6-layer stack of BN in Ab Bc Ab Bc Ca Ab stacking, stacking written from the bottom layer up, anion sites capitalized; r2SCAN+rVV10 (remark: not checked against measurements); mean electrostatic potential at layer 5's atoms minus layer 4's (from the bottom) 122.2 mV; electron transfer upward from layer 4 to layer 5 -3.20 ×10¹² cm⁻²; mean electrostatic potential at layer 6's atoms minus layer 5's (from the bottom) 93.7 mV; electron transfer upward from layer 5 to layer 6 -2.94 ×10¹² cm⁻²